{"compound": "α-cristobalite SiO2(101) surface with 2.4 OSi(CH3)3 and 2.4 OH groups per nm²", "system": "surface O atom (bonded to H and Si; 3.3 Å below the surface's top heavy atom; one of 4 alike)", "method": "r²SCAN ΔSCF on r²SCAN+rVV10 geometries", "remark": "its lab check passed, but had no case like this; one of several forms of this termination", "O 1s XPS binding energy on the vacuum scale with single-line experimental calibration [eV]": 537.76, "O 1s relative binding energy (substrate line set to zero) [eV]": 0.49, "ΔBE_initial(O 1s) vs. substrate peak [eV]": -0.01, "screening component of the substrate-referenced oxygen 1s binding-energy shift [eV]": 0.50}